Calculated properties

formula, space group, case, theory, remark, result, lab value
lanthanum nickel titanium oxide La2NiTiO6, Fm-3m, -, PBEsol, -, V/N 11.6 Å³ per atom, -
Sb2SSeTe, R3m, -, PET-MAD-S 1.6+D3(BJ) (machine-learned potential), -, ΔEf -0.25 eV/atom, -
W4S5Se3, Pm, "Pm ordering, 46% unlike pairs", r2SCAN0, -, calculated smallest valence-to-conduction band gap at the same k-point 2.629 eV, -
Mn3Co3Sn2 intermetallic, P-4m2, -, PBEsol, -, net magnetic moment μ 1.52 μB per atom, -
In2V2O3S3, C2, nonmagnetic calculation, LDA, -, calculated E_gap 0.00 eV, -
BaH2 (barium dihydride), Fm-3m, -, r2SCAN, -, density 3.598 g/cc; mean NN distance 2.754 Å; cell parameter a 6.360 Å; average nearest-neighbor distance at the 8-coordinate Ba site 2.754 Å, BaH2 (Pnma): density 4.21 g/cm³ (298 K)
MgAg6Zn, P4/mmm, -, LDA (VWN), -, "near-Fermi-level density of states (DOS, window half-width ≈ 0.2 eV) 0.272 states/eV per atom", -
CdZnHg2Te4, P-42m, "+3% uniaxial strain along [001], other dimensions held", PBEsol, without LO-TO splitting, ω_max(Γ) 158 cm⁻¹, -
magnesium indium aluminum oxide MgInAlO4, R3m, -, PBEsol, -, direction-averaged hole mass mh (harmonic mean) 2.540 m_0, -
hafnium titanium selenide HfTi3Se8, I-42m, -, MACE-MPA-0 (machine-learned potential), -, ΔEf -0.83 eV/atom, -
NaLiCl2, R-3m, -, PET-OMat-S (machine-learned potential), -, V/N 20.0 Å³ per atom, -
Ni, Fm-3m, -, PBE+D2, -, "near-Fermi-level density of states (DOS, window half-width ≈ 0.2 eV) 1.595 states/eV per atom; mean carrier speed at the Fermi energy 2.981 10⁵ m/s; spin polarization near the Fermi level -79.50 %; largest local spin magnetic moment μ_spin 0.703 μ_B", "ordered moment 0.6 μB (fcc, for Ni, 0 K, neutron diffraction)"
gallium aluminum arsenide Ga2AlAs3, P3m1, (0001) plane strained biaxially by +3%, PBEsol+D3(BJ), without LO-TO splitting, ω_max(Γ) 366 cm⁻¹, -
TaNbC2, P-6m2, -, optB88-vdW, -, "near-Fermi-level density of states (DOS, window half-width ≈ 0.2 eV) 0.845 states/eV per atom; mean carrier speed at the Fermi energy 3.445 10⁵ m/s", -
BiRuO3, R3c, +2.4% uniaxial strain along [0001], PBEsol, -, V/N 11.9 Å³ per atom, -
Mo2Cr2CN3, P-6m2, "P-6m2 ordering, 15% unlike pairs", LDA, -, "near-Fermi-level density of states (DOS, window half-width ≈ 0.4 eV) 0.531 states/eV per atom", -
scandium indium nitride ScInN2, P4/mmm, -0.5% strain applied along the [001] axis, HSEsol, -, calculated E_gap 1.72 eV, -
FeGa3, P42/mnm, "+2% biaxial strain in the (001) plane, other dimensions held", r2SCAN, -, direction-averaged hole mass mh (harmonic mean) 1.691 m_0; strain energy Es 10.37 meV per atom; mean in-plane normal stress in the tension-positive convention 5.293 GPa, -
lanthanum yttrium aluminum oxide La2YAlO6, P3m1, -, PBE, -, V/N 14.2 Å³ per atom, -
CdMnS2, Cm, -, PBE, doubtful, direction-averaged hole mass mh (harmonic mean) 0.883 m_0, -
molybdenum nickel silicide MoNiSi4, R-3m, 2.5 GPa, PBE, -, V/N 14.5 Å³ per atom, -
SnGeSe4, P-1, -, PET-OMat-S (machine-learned potential), doubtful: it includes the strain energy of another functional's geometry, configurational energy (C2/m ordering taken as zero) 0.408 meV per atom, -
nickel indium tin antimonide Ni2In2SnSb, P-4m2, -, MACE-MPA-0 (machine-learned potential), -, bulk modulus 71 GPa, -
Cs4Au6S5, P31m, +0.5% uniaxial strain along [0001], HSE06@PBE, -, calculated E_gap 3.12 eV, -